Compound & Symmetry & Case & Method & ΔE$_f$ [eV] \\
\hline
GaRh$_6$Sc$_5$ & Immm & neutral vacant scandium site (VSc) (site 3 of 3), 24-atom supercell, referenced to the pure elements & MACE-MPA-0 (machine-learned potential) & 3.29 \\